DFT results

CoPSe(010) surface (Pca2<sub>1</sub>), 11.1-Å-thick slab by r²SCAN -> ionization energy 5.46 eV
AlGaInSb<sub>3</sub> (Pm), lead atom occupying an aluminum lattice site (site 2 of 2), 1 out of 4 by r²SCAN -> lattice constant a 7.799 Å, lattice constant b 4.508 Å, lattice constant c 10.96 Å, mean distance from the doped site to its 4 nearest neighbours 2.944 Å, change in volume per atom 3.241 %
C<sub>5</sub>HfNb<sub>2</sub>Ta<sub>2</sub> (C2/m), silicon atom occupying a carbon lattice site (next to 1 Hf, 2 Nb and 3 Ta), 1 out of 15 by r2SCAN+SOC -> density of states within about 0.4 eV of the Fermi level 0.314 states/eV per atom
Co<sub>3</sub>V, (0001)-oriented film, about 14 Å thick, with nickel in place of the outermost cobalt by GGA-PBEsol -> work function 5.30 eV
Sb<sub>5</sub>Ti<sub>10</sub>V (C2), neutral vacant titanium site (15-fold site), vs. pure elements, 32 atoms/cell by GGA-PBEsol -> formation energy 2.03 eV
AlCoIrV (F-43m) by HSE -> largest spin moment on one atom 1.757 μB
Al<sub>2</sub>Hf<sub>3</sub>Nb (P-3m1) by PET-MAD-S 1.6 (machine-learned potential) -> shear modulus (Hill average) 56.90 GPa, Young's modulus (Hill average) 147.3 GPa, elastic constant C11 208.4 GPa, elastic constant C12 94.02 GPa, elastic constant C13 58.41 GPa, elastic constant C33 233.6 GPa
NiAgAl2 (Fm-3m) by r²SCAN -> density 6.619 g/cm³, mean distance to the nearest neighbour 2.619 Å, mean distance from Ni to its 8 nearest neighbours 2.619 Å, mean distance from Ag to its 8 nearest neighbours 2.619 Å
ClCsF<sub>2</sub> (C2/m), selenium atom occupying a chlorine lattice site, 1 out of 8 by r²SCAN -> substitution energy 0.40 eV
Cr2Al (P-3m1), (10-10) surface, 14.1 Å film by GGA-PBEsol -> surface energy 3.44 J/m2
L12 AgPt<sub>3</sub>, strontium atom occupying a silver lattice site, 1 out of 8 by GGA-PBEsol -> density of states within about 0.4 eV of the Fermi level 0.897 states/eV per atom
CaS<sub>5</sub>Sr<sub>4</sub> (I4/mmm) by HSE -> volume 26.7 Å³/atom
Ba<sub>3</sub>Cl<sub>2</sub>Sn (Immm) by GGA-PBEsol (remark: without LO-TO splitting) -> highest zone-center phonon frequency 132 cm-1
Cl<sub>6</sub>MoNa<sub>3</sub> (P-31c) by BEEF-vdW -> largest spin moment on one atom 2.496 μB
HgSeTe<sub>2</sub>Zn<sub>2</sub> (Cm) by r²SCAN -> lattice constant a 22.44 Å, lattice constant b 4.323 Å, lattice constant c 7.531 Å, β of the conventional cell 109.2 °
I<sub>4</sub>K<sub>2</sub>Te (I4/mmm) by r²SCAN -> formation energy -1.15 eV/atom
Rb2TeO2F4 (I4/m), Sr substituting for Rb, 1 in 8 by MACE-MPA-0 (machine-learned potential) -> substitution energy -2.77 eV
PbSSeSn(10-10) surface (R-3m), 4.8-Å-thick slab by r²SCAN (remark: doubtful: a label or description may not fit the structure that was computed) -> surface energy 0.21 J/m2
GeHfPt (P-62m) by GGA-PBEsol (remark: without LO-TO splitting) -> highest zone-center phonon frequency 250 cm-1
GaMgPd<sub>4</sub>Zn<sub>2</sub> (P4/mmm), neutral gallium antisite on the zinc site (next to 4 Mg and 8 Pd), 32-atom simulation cell by r²SCAN -> density of states within about 0.4 eV of the Fermi level 0.305 states/eV per atom
HgPb<sub>3</sub>Te<sub>4</sub> (Pm-3m) by GGA-PBEsol (remark: doubtful) -> density of states within about 0.4 eV of the Fermi level 0.407 states/eV per atom
CrCu<sub>3</sub>Pd<sub>3</sub>, (0001)-oriented film, slab thickness of about 11 Å, indexed in the ordered cell, Cr atoms nearest the surface replaced with V by HSE -> density of states within about 0.2 eV of the Fermi level 0.293 states/eV per atom, spin polarisation near the Fermi level 31.37 %, largest spin moment on one atom 3.718 μB
Hf4SiP (P4/mcc), (101) surface, 10.1 Å film by GGA-PBEsol -> surface energy 2.31 J/m2
wadsleyite (Mg2SiO4) (Imma) by DD-r2SCANH -> calculated widest gap near the Fermi level 8.817 eV, calculated gap between filled and empty levels 8.817 eV; vs measured: Mg2SiO4 (forsterite, Pnma): band gap 8.7 eV (300 K, normal-incidence specular reflectance)
Al<sub>3</sub>CuSi<sub>2</sub>Y<sub>3</sub>(10-10) surface (P-62m), 17.8-Å-thick slab by r²SCAN -> mean distance to the nearest neighbour 2.694 Å, distance between the film's outermost nuclei 16.73 Å, shortest distance between two atoms 2.593 Å
C<sub>2</sub>Cr<sub>3</sub>Si<sub>2</sub>Ti (P3m1), chlorine atom occupying a carbon lattice site (next to 3 Cr and 3 Ti), 1 out of 8 by GGA-PBEsol -> density of states within about 0.4 eV of the Fermi level 0.824 states/eV per atom, spin polarisation near the Fermi level 5.79 %, largest spin moment on one atom 0.515 μB
AgPt<sub>6</sub>Zr (P4/mmm), zinc atom occupying a platinum lattice site (next to 4 Ag and 8 Pt), 8.33% Zn doping by GGA-PBEsol -> density of states within about 0.4 eV of the Fermi level 0.633 states/eV per atom
FeSbZr (P6<sub>3</sub>mc) by r2SCAN+rVV10 -> formation energy -0.41 eV/atom
HfNZr<sub>2</sub> (Cmc2<sub>1</sub>), neutral vacant nitrogen site, 32-atom simulation cell by GGA-PBEsol -> density of states within about 0.4 eV of the Fermi level 0.709 states/eV per atom
FrH<sub>2</sub>Na(100) surface (P4/nmm), 18.0-Å-thick slab by HSE -> electron affinity 0.84 eV
AuInNiRh (F-43m) by r²SCAN -> density of states within about 0.4 eV of the Fermi level 0.600 states/eV per atom
N<sub>4</sub>YZr<sub>4</sub>(001) surface (I4/m), 9.1-Å-thick slab by HISS -> calculated band gap 0.00 eV